Computed values

transition-state theory on r²SCAN+rVV10 gives bis(ethylcyclopentadienyl)ruthenium adsorbed on a full inhibitor layer of 3-hexyne (bound by hexyne → C6H9* + ½ H2; 2.8 per nm²) on clean TiN (100) facet (lateral cell area: 1.78 nm²) (remark: not checked against measurements; its electronic state is in doubt; with estimated vibrations) an Arrhenius parameter E_a of molecular desorption at 250 °C of 0.65 eV, a log10 of the pre-exponential factor for molecular desorption in s⁻¹ at 250 °C of 18.2, a log10 k_des (k_des in s⁻¹) for desorption of the intact molecule at 150 °C of 10.5, a log10 k_des (k_des in s⁻¹) for desorption of the intact molecule at 250 °C of 12.0 and a log10 k_des (k_des in s⁻¹) for desorption of the intact molecule at 350 °C of 13.0.
transition-state theory on optB88-vdW//r²SCAN+rVV10 gives MoO2Cl2 adsorbed on a full inhibitor layer of thiophene (bound by thiophene → C4H4S*; 2.6 per nm²) on bare Mo(110) (1.54 nm² cell) (remark: not checked against measurements; with estimated vibrations) an Arrhenius parameter E_a of molecular desorption at 400 °C of 1.96 eV, a log10 k_des (k_des in s⁻¹) for desorption of the intact molecule at 250 °C of -0.7, a log10 k_des (k_des in s⁻¹) for desorption of the intact molecule at 400 °C of 3.5 and a log10 k_des (k_des in s⁻¹) for desorption of the intact molecule at 550 °C of 6.2.
transition-state theory on r²SCAN+rVV10 predicts that bis(cyclopentadienyl)dimethylhafnium adsorbed on AlN(0001), with NH2 on three in four of the top Al atoms and NH3 on the rest (1.00 nm² cell) (remark: not checked against measurements; the polar slab has an unscreened field) has an Arrhenius parameter E_a of molecular desorption at 250 °C of 0.57 eV, a log10 of the pre-exponential factor for molecular desorption in s⁻¹ at 250 °C of 17.2, a log10 k_des (k_des in s⁻¹) for desorption of the intact molecule at 150 °C of 10.3, a log10 k_des (k_des in s⁻¹) for desorption of the intact molecule at 250 °C of 11.7, a log10 k_des (k_des in s⁻¹) for desorption of the intact molecule at 350 °C of 12.5 and a log10 k_des (k_des in s⁻¹) for desorption of the intact molecule at 450 °C of 13.1.
transition-state theory on r²SCAN+rVV10 predicts that bis(ethylcyclopentadienyl)ruthenium adsorbed on a full inhibitor layer of aniline (bound by aniline + OH* → C6H6N* + H2O; 4.2 per nm²) on Cu2O(100) with 5.6 bridging OH per nm² (a model of copper's native oxide) (1.43 nm² cell) (remark: not checked against measurements; with estimated vibrations) has an Arrhenius parameter E_a of molecular desorption at 250 °C of 0.59 eV, a log10 of the pre-exponential factor for molecular desorption in s⁻¹ at 250 °C of 18.2, a log10 k_des (k_des in s⁻¹) for desorption of the intact molecule at 150 °C of 11.2 and a log10 k_des (k_des in s⁻¹) for desorption of the intact molecule at 250 °C of 12.6.
transition-state theory on r²SCAN+rVV10 gives HfCl4 adsorbed on a full inhibitor layer of acetic acid (bound by AcOH + OH* → C2H3O2* + H2O; 6.7 per nm²), less one molecule per cell, on a-HfO₂ with a surface OH coverage of 6.7 per nm² (lateral cell area: 1.19 nm²) (remark: not checked against measurements; one patch of a glass that a learned potential made; with estimated vibrations) an Arrhenius parameter E_a of molecular desorption at 250 °C of 1.63 eV, a log10 of the pre-exponential factor for molecular desorption in s⁻¹ at 250 °C of 18.2, a log10 k_des (k_des in s⁻¹) for desorption of the intact molecule at 150 °C of -1.2, a log10 k_des (k_des in s⁻¹) for desorption of the intact molecule at 250 °C of 2.5 and a log10 k_des (k_des in s⁻¹) for desorption of the intact molecule at 350 °C of 5.0.
transition-state theory on rev-vdW-DF2//r²SCAN+rVV10 gives NH3 adsorbed on a full inhibitor layer of acetylacetone (enol) (bound by Hacac → C5H7O2* + ½ H2; 2.5 per nm²) on bare Ru(0001) (1.57 nm² cell) (remark: r2SCAN+rVV10 missed its lab check on layers' densities and losses) an Arrhenius parameter E_a of molecular desorption at 250 °C of 0.53 eV, a log10 k_des (k_des in s⁻¹) for desorption of the intact molecule at 150 °C of 10.9, a log10 k_des (k_des in s⁻¹) for desorption of the intact molecule at 250 °C of 12.1 and a log10 k_des (k_des in s⁻¹) for desorption of the intact molecule at 350 °C of 12.9.
transition-state theory on HSE06-D3(BJ)//r²SCAN+rVV10 gives tricarbonyl(trimethylenemethane)ruthenium adsorbed on a full inhibitor layer of acetylacetone (enol) (bound by Hacac + OH* → C5H7O2* + H2O; 3.0 per nm²), less one molecule per cell, on hydroxylated m-ZrO₂(1̄11) with 4.5 bridging OH/nm² (lateral cell area: 1.33 nm²) (remark: not checked against measurements; the reference layer relaxed to a lower form; with estimated vibrations) an Arrhenius parameter E_a of molecular desorption at 250 °C of 0.56 eV, a log10 k_des (k_des in s⁻¹) for desorption of the intact molecule at 150 °C of 10.9, a log10 k_des (k_des in s⁻¹) for desorption of the intact molecule at 250 °C of 12.2 and a log10 k_des (k_des in s⁻¹) for desorption of the intact molecule at 350 °C of 13.0.
transition-state theory on HSE06-D3(BJ)//r²SCAN+rVV10 gives bis(cyclopentadienyl)dimethylhafnium adsorbed on native oxide of molybdenum, modeled as amorphous MoO₃ with 4.1 OH per nm² (lateral cell area: 1.46 nm²) (remark: not checked against measurements; one patch of a glass that a learned potential made) an Arrhenius parameter E_a of molecular desorption at 250 °C of 0.83 eV, a log10 k_des (k_des in s⁻¹) for desorption of the intact molecule at 150 °C of 8.3, a log10 k_des (k_des in s⁻¹) for desorption of the intact molecule at 250 °C of 10.2, a log10 k_des (k_des in s⁻¹) for desorption of the intact molecule at 350 °C of 11.4 and a log10 k_des (k_des in s⁻¹) for desorption of the intact molecule at 450 °C of 12.3.
transition-state theory on rev-vdW-DF2//r²SCAN+rVV10 predicts that tricarbonyl(2,3-dimethylbutadiene)ruthenium adsorbed on a full inhibitor layer of acetylacetone (enol) (bound by Hacac → C5H7O2* + ½ H2; 2.7 per nm²), less one molecule per cell, on bare Cu(111) (1.48 nm² cell) (remark: not checked against measurements; the inhibitors move aside, over an unknown barrier; with estimated vibrations) has an Arrhenius parameter E_a of molecular desorption at 250 °C of 0.70 eV, a log10 k_des (k_des in s⁻¹) for desorption of the intact molecule at 150 °C of 10.1, a log10 k_des (k_des in s⁻¹) for desorption of the intact molecule at 250 °C of 11.7 and a log10 k_des (k_des in s⁻¹) for desorption of the intact molecule at 350 °C of 12.8.
transition-state theory on optB88-vdW//r²SCAN+rVV10 predicts that Mo(CO)6 adsorbed on a full inhibitor layer of (dimethylamino)dimethyl(octyl)silane (bound by SiMe2(nOct)(NMe2) + H* → SiC10H23* + C2H7N; 2.7 per nm²), less one molecule per cell, on a-Al₂O₃ with a surface OH coverage of 7.2 per nm² (lateral cell area: 1.11 nm²) (remark: not checked against measurements; one patch of a glass that a learned potential made; the slab has a lower form; with estimated vibrations) has an Arrhenius parameter E_a of molecular desorption at 250 °C of 0.64 eV, a log10 k_des (k_des in s⁻¹) for desorption of the intact molecule at 150 °C of 8.8, a log10 k_des (k_des in s⁻¹) for desorption of the intact molecule at 250 °C of 10.3 and a log10 k_des (k_des in s⁻¹) for desorption of the intact molecule at 350 °C of 11.2.
transition-state theory on r²SCAN+rVV10 gives Mo(CO)6 adsorbed on a full inhibitor layer of butanoic acid (bound by nPrCOOH + NH2* → C4H7O2* + NH3; 4.3 per nm²), less one molecule per cell, on non-crystalline Si₃N₄ with 4.3 surface NH₂ and 4.3 surface NH per square nanometer (lateral cell area: 1.16 nm²) (remark: not checked against measurements; one patch of a glass that a learned potential made; the slab has a lower form; with estimated vibrations) an Arrhenius parameter E_a of molecular desorption at 250 °C of 0.53 eV, a log10 of the pre-exponential factor for molecular desorption in s⁻¹ at 250 °C of 16.4, a log10 k_des (k_des in s⁻¹) for desorption of the intact molecule at 150 °C of 10.0, a log10 k_des (k_des in s⁻¹) for desorption of the intact molecule at 250 °C of 11.3 and a log10 k_des (k_des in s⁻¹) for desorption of the intact molecule at 350 °C of 12.1.
transition-state theory on rev-vdW-DF2//r²SCAN+rVV10 gives bis(ethylcyclopentadienyl)ruthenium adsorbed on clean cobalt (0001) surface (lateral cell area: 0.84 nm²) (remark: this method missed its lab check on desorption; a lower, reacted state exists; crowded by its periodic images) an Arrhenius parameter E_a of molecular desorption at 250 °C of 1.00 eV, a log10 k_des (k_des in s⁻¹) for desorption of the intact molecule at 150 °C of 5.6, a log10 k_des (k_des in s⁻¹) for desorption of the intact molecule at 250 °C of 7.9, a log10 k_des (k_des in s⁻¹) for desorption of the intact molecule at 350 °C of 9.5 and a log10 k_des (k_des in s⁻¹) for desorption of the intact molecule at 450 °C of 10.5.
transition-state theory on r²SCAN+rVV10 gives methylsilane adsorbed on a-Si₂N₂O surface with 1.7 NH₂ nm⁻², 3.4 OH nm⁻² and 3.4 NH nm⁻² (lateral cell area: 1.18 nm²) (remark: not checked against measurements; one patch of a glass that a learned potential made; the slab has a lower form) an Arrhenius parameter E_a of molecular desorption at 250 °C of 0.28 eV, a log10 of the pre-exponential factor for molecular desorption in s⁻¹ at 250 °C of 15.1, a log10 k_des (k_des in s⁻¹) for desorption of the intact molecule at 150 °C of 11.7, a log10 k_des (k_des in s⁻¹) for desorption of the intact molecule at 250 °C of 12.3, a log10 k_des (k_des in s⁻¹) for desorption of the intact molecule at 350 °C of 12.8 and a log10 k_des (k_des in s⁻¹) for desorption of the intact molecule at 450 °C of 13.0.
transition-state theory on ωB97M-V//r²SCAN+rVV10 predicts that HfCl4 adsorbed on a full inhibitor layer of 1,2,4-triazole (bound by triazole + OH* → C2H2N3* + H2O; 3.4 per nm²) on a-SiO₂ with a surface OH coverage of 4.1 per nm² (lateral cell area: 1.45 nm²) (remark: not checked against measurements; one patch of a glass that a learned potential made; the slab has a lower form; with estimated vibrations) has an Arrhenius parameter E_a of molecular desorption at 250 °C of 1.75 eV, a log10 k_des (k_des in s⁻¹) for desorption of the intact molecule at 150 °C of -2.9, a log10 k_des (k_des in s⁻¹) for desorption of the intact molecule at 250 °C of 1.1 and a log10 k_des (k_des in s⁻¹) for desorption of the intact molecule at 350 °C of 3.8.
transition-state theory on rev-vdW-DF2//r²SCAN+rVV10 predicts that H2O adsorbed on a full inhibitor layer of hexamethyldisilazane (bound by SiMe3(NHSiMe3) → Si2C6H18N* + ½ H2; 2.0 per nm²) on clean tungsten (110) surface (lateral cell area: 1.48 nm²) (remark: r2SCAN+rVV10 missed its lab check on layers' densities and losses; includes a rearrangement of the surface; some of the layer's molecules broke further as it was packed) has an Arrhenius parameter E_a of molecular desorption at 250 °C of 0.49 eV, a log10 k_des (k_des in s⁻¹) for desorption of the intact molecule at 150 °C of 11.0, a log10 k_des (k_des in s⁻¹) for desorption of the intact molecule at 250 °C of 12.1 and a log10 k_des (k_des in s⁻¹) for desorption of the intact molecule at 350 °C of 12.9.
transition-state theory on rev-vdW-DF2//r²SCAN+rVV10 predicts that tricarbonyl(1,3-cyclohexadiene)ruthenium adsorbed on a-TiO₂ with a surface OH coverage of 4.1 per nm² (lateral cell area: 1.46 nm²) (remark: not checked against measurements; one patch of a glass that a learned potential made) has an Arrhenius parameter E_a of molecular desorption at 250 °C of 0.70 eV, a log10 k_des (k_des in s⁻¹) for desorption of the intact molecule at 150 °C of 9.8, a log10 k_des (k_des in s⁻¹) for desorption of the intact molecule at 250 °C of 11.4 and a log10 k_des (k_des in s⁻¹) for desorption of the intact molecule at 350 °C of 12.4.
transition-state theory on optB88-vdW//r²SCAN+rVV10 predicts that H2 adsorbed on bare tetragonal W2N(001), of the β-Mo2N type (lateral cell area: 1.46 nm²) (remark: not checked against measurements; its electronic state is in doubt; the adsorbed molecule has a nearly broken bond; the slab has a lower form) has an Arrhenius parameter E_a of molecular desorption at 250 °C of 0.55 eV, a log10 k_des (k_des in s⁻¹) for desorption of the intact molecule at 150 °C of 8.9, a log10 k_des (k_des in s⁻¹) for desorption of the intact molecule at 250 °C of 10.2, a log10 k_des (k_des in s⁻¹) for desorption of the intact molecule at 350 °C of 11.0 and a log10 k_des (k_des in s⁻¹) for desorption of the intact molecule at 450 °C of 11.6.
transition-state theory on r²SCAN+rVV10 gives HfCl4 adsorbed on a full inhibitor layer of acetylacetone (enol) (bound by Hacac → C5H7O2* + ½ H2; 2.4 per nm²), less one molecule per cell, on clean platinum (111) surface (lateral cell area: 1.67 nm²) (remark: not checked against measurements; with estimated vibrations) an Arrhenius parameter E_a of molecular desorption at 250 °C of 2.09 eV, a log10 of the pre-exponential factor for molecular desorption in s⁻¹ at 250 °C of 17.2, a log10 k_des (k_des in s⁻¹) for desorption of the intact molecule at 150 °C of -7.7, a log10 k_des (k_des in s⁻¹) for desorption of the intact molecule at 250 °C of -2.9 and a log10 k_des (k_des in s⁻¹) for desorption of the intact molecule at 350 °C of 0.3.
transition-state theory on ωB97M-V//r²SCAN+rVV10 predicts that tricarbonyl(trimethylenemethane)ruthenium adsorbed on a full inhibitor layer of acetic acid (bound by AcOH + OH* → C2H3O2* + H2O; 3.9 per nm²), less one molecule per cell, on a-Ta₂O₅ with a surface OH coverage of 4.7 per nm² (lateral cell area: 1.27 nm²) (remark: not checked against measurements; one patch of a glass that a learned potential made; the slab has a lower form; with estimated vibrations) has an Arrhenius parameter E_a of molecular desorption at 250 °C of 1.10 eV, a log10 k_des (k_des in s⁻¹) for desorption of the intact molecule at 150 °C of 4.4, a log10 k_des (k_des in s⁻¹) for desorption of the intact molecule at 250 °C of 7.0 and a log10 k_des (k_des in s⁻¹) for desorption of the intact molecule at 350 °C of 8.7.